First-principles data

Task: estimate the BEEF-vdW result for the (010) surface plane of Ni2Co2Ru3 (Cm) (6.4 Å slab).
Answer: WF 4.75 eV

Task: estimate the GGA-PBEsol result for the (100) surface of IrCoNi2Al4 (I4mm) (4.0 Å film).
Answer: WF 4.89 eV

Task: estimate the GGA-PBEsol result for Sr2Pd3InGe4 (P-4m2).
Answer: electronic density of states near the Fermi level (within about 0.4 eV) 0.423 states/eV per atom

Task: estimate the GGA-PBEsol result for the (100) surface of CuAl2-type Ta2Ni (I4/mcm) (9.2 Å film).
Answer: WF 3.85 eV

Task: estimate the rVV10 result for the point defect Hf_Sn in SnTiSe4 (P-1) (1 out of 4).
Answer: substitution energy -2.93 eV

Q: What does r²SCAN give for La substituting for Y in Y2AgNi3Ge4 (C222) (1 in 6)?
A: The substitution energy is 0.00 eV.

Q: What does LDA give for the (010) surface plane of OsTe2 (Pnnm) (6.4 Å slab) (remark: doubtful: it includes the strain energy of another functional's geometry)?
A: The surface energy σ is 1.30 J/m2.

Q: What does GGA-PBEsol give for Ti3Hf5C8 (P1)?
A: The electronic density of states near the Fermi level (within about 0.4 eV) is 0.162 states/eV per atom.

Task: estimate the r²SCAN result for CuNi3O4 (Fmmm).
Answer: volume 9.9 Å3/atom

Task: estimate the HSE result for Co3NiCu2 (P-6m2) (remark: doubtful: it includes the strain energy of another functional's geometry).
Answer: heat of formation 0.06 eV/atom

Task: estimate the HSEsol result for HgHI (P1).
Answer: calculated band-gap energy 2.31 eV

Task: estimate the HSE06@PBE result for Ga4Se3S (Cm).
Answer: calculated band-gap energy 1.89 eV

Task: estimate the HSE result for Mo3Nb2Si10 (Fmmm) (remark: doubtful: it includes the strain energy of another functional's geometry).
Answer: heat of formation -0.52 eV/atom

Task: estimate the SevenNet-l3i5 (machine-learned potential) result for a neutral Si vacancy (site 9 of 9) in SnSi3 (Pm) (24-atom cell, Si-rich).
Answer: formation energy 0.38 eV

Task: estimate the r²SCAN result for the point defect Cd_Al (next to 10 Al and 2 Si) in Al8Si (I4/mmm) (1 out of 64).
Answer: substitution energy 0.82 eV

Task: estimate the r²SCAN result for the point defect Pt_Ge in phenacite-type Ge3N4 (1 out of 12).
Answer: calculated widest band gap in the vicinity of the Fermi level 0.611 eV and calculated E_LUMO − E_HOMO 0.611 eV

Task: estimate the LDA result for Pb3S2Se (P4/mmm).
Answer: calculated E_LUMO − E_HOMO 0.166 eV

Task: estimate the r²SCAN result for AlCr5 (Cmmm) (remark: doubtful).
Answer: heat of formation -0.08 eV/atom

Q: What does HSE give for the (110) surface of Fr2ScInCl6 (Fm-3m) (11.6 Å film)?
A: The calculated minimum direct band gap is 3.485 eV.

Task: estimate the r²SCAN result for Mn2CuGe2 (P2/c).
Answer: electronic density of states near the Fermi level (within about 0.4 eV) 0.443 states/eV per atom, spin polarization near the Fermi level -9.41 % and maximum spin magnetic moment on a single atom 3.083 Bohr magnetons

Q: What does DD-r2SCANH give for Cl substituting for O (site 1 of 2) in Rb4RhO5 (I4) (1 in 15)?
A: The calculated E_LUMO − E_HOMO is 1.329 eV, the cell spin magnetic moment is 8 Bohr magnetons and the maximum spin magnetic moment on a single atom is 1.360 Bohr magnetons.

Q: What does GGA-PBEsol give for the point defect Mg_Si (site 3 of 7) in 21R-SiC (3.57% Mg-doped) (remark: doubtful: the moment doesn't fit the electron count, so bands are partly filled on this k-mesh)?
A: The cell spin magnetic moment is 0.625 Bohr magnetons and the maximum spin magnetic moment on a single atom is 0.092 Bohr magnetons.

Task: estimate the r²SCAN result for the (010) surface of GaAlPSb (Cm) (6.1 Å film).
Answer: CBM depth below vacuum 4.48 eV

Task: estimate the r2SCAN+rVV10 result for IrRu3Hf4 (I4/mmm).
Answer: heat of formation -0.88 eV/atom

Q: What does GGA-PBEsol give for the point defect Ta_Co in Pt3Co (Pm-3m) (1 out of 8) (remark: doubtful)?
A: The cell spin magnetic moment is 19.13 Bohr magnetons.

Task: estimate the GW (G0W0 from r2SCAN) result for the point defect K_i^0 in AuNa3K2O4 (C2/m) (30-site supercell).
Answer: calculated widest band gap in the vicinity of the Fermi level 1.671 eV and calculated E_LUMO − E_HOMO 1.331 eV

Q: What does r²SCAN give for the point defect P_N (next to 1 Ge, 1 Hf and 2 Si) in HfGe3Si2N8 (C2/m) (1 out of 16) (remark: doubtful)?
A: The substitution energy is 3.48 eV.

Q: What does r²SCAN give for AlAuS2 (C2/m)?
A: The bulk modulus B0 is 88 GPa.

Q: What does SCAN+rVV10 give for the (100) surface plane of Sn3Ge2Si (I-4m2) (hydrogen-terminated film, 8.6 Å thick) (remark: doubtful: it includes the strain energy of another functional's geometry)?
A: The surface energy referenced to the bulk and molecular H2 is 0.486 J/m2.

Task: estimate the r²SCAN result for MoW2TaN4 (P-6m2).
Answer: electronic density of states near the Fermi level (within about 0.2 eV) 0.323 states/eV per atom

Task: estimate the HSE result for the (11-20) surface of TiTa2Ru4Al (R-3m) (8.7 Å film).
Answer: WF 4.64 eV

Task: estimate the PET-OMAD-S (machine-learned potential) result for MoTa4 (I4/m).
Answer: elastic stiffness c44 46.51 GPa, polycrystalline Poisson's ratio ν (Hill average) 0.375, polycrystalline longitudinal sound velocity 4.043 km s⁻¹, vt (polycrystal) 1.808 km s⁻¹ and θD^el 235.4 K